Computed values

At the WC level, the RbSbTe2(11-20) surface (No. 160) (thickness t = 4.4 Å) shows a calculated band gap of 1.60 eV.
According to rigid-ion Morse (force field), the (1 0 0) surface plane of lithium stannate (Li2SnO3) (No. 36) (thickness t = 10.1 Å) has a surface energy of 0.70 J/m2.
At the MS-B86bl level, the point defect Br_Se in ordered YTe0.5Se0.5 (No. 160) (sublattice concentration 1/7) (remark: doubtful) shows a density of electronic states g(E) within roughly 0.4 eV on either side of the Fermi level of 0.461 states/eV per atom.
According to r²SCAN+SOC, the RuSbAs(0 1 0) surface (No. 14) (thickness t = 16.1 Å) (remark: doubtful: it includes the strain energy of another functional's geometry) has a surface energy of 1.26 J/m2.
According to hybrid DFT (HSE06), the NiCo3(11-20) surface (No. 166) (thickness t = 6.1 Å) has a vacuum work function of 4.20 eV.
According to HISS, the FeLaSi3(1 0 0) surface (No. 107) (thickness t = 8.3 Å) (remark: doubtful: it includes the strain energy of another functional's geometry) has a surface energy of 1.40 J/m2.
According to DFT (r2SCAN), the AlCuSTe(0 1 0) surface (No. 9) (thickness t = 4.0 Å) has an electron affinity χ of 3.07 eV.
According to DFT-PBEsol, the CuPd2Ta(1 0 0) surface (No. 139) (thickness t = 7.7 Å) has a calculated band gap of 0.00 eV.